Computed values

Within RPBE, Sb diffusion along the (10-11)[1-210] symmetric tilt grain boundary in hcp Ru (remark: the same calculation in r2SCAN missed its lab check) is found to have an activation energy for migration of the Sb–vacancy pair on Ru sites along [1-210] of 1.98 eV and an activation energy for migration of the Sb–vacancy pair on Ru sites along [10-1-2] of 2.61 eV.